Computed values

Task: estimate the DD-PBE0 on HSE06 geometries result for Lu substituting for Hf adjacent to Ti substituting for Hf (Lu_{Hf}–Ti_{Hf}) in monoclinic hafnia (charge +2, spin 3/2, about C1 symmetry, nucleus: Ti with 7 O at 1.83 to 2.21 Å, part of the defect, 2.12 Å from the atom with the most spin) (remark: not checked against measurements).
Answer: e²qQ/h of ⁴⁷Ti -35.6 MHz

Q: What does DD-PBE0 on HSE06 geometries give for Li substituting for Al adjacent to Ti substituting for Al (Li_{Al}–Ti_{Al}) in wurtzite aluminum nitride (charge 0, spin 1/2, about Cs symmetry, nucleus: Ti with 4 N at 1.84 to 1.93 Å, part of the defect, 4.97 Å from the atom with the most spin) (remark: not checked against measurements)?
A: The e²qQ/h of ⁴⁷Ti is -12.8 MHz.

Task: estimate the HSE06 result for Co on Ti's site in rutile TiO2 (P42/mnm) (charge -1, spin 2, about D2h symmetry, nucleus: Ti with 6 O at 1.94 to 1.99 Å, 3.55 Å from the atom with the most spin, mean of 4 alike) (remark: not checked against measurements; the ground state is unsure).
Answer: e²qQ/h of ⁴⁷Ti -19.6 MHz and η_EFG 0.52

Q: What does HSE06 give for Ti substituting for Si adjacent to a F interstitial defect (Ti_{Si}–F_{i}) in 4H-silicon carbide (P63mc, hexagonal) (4H polytype, charge 0, spin 1/2, on the quasi-cubic site of Si, about Cs symmetry, nucleus: Ti with 1 F at 1.87 Å, 4 C at 1.99 to 2.20 Å and 3 Si at 2.53 to 2.58 Å, part of the defect and with the most spin) (remark: not checked against measurements; this charge is never the stable one)?
A: The e²qQ/h of ⁴⁷Ti is -23.2 MHz and the η_EFG is 0.65.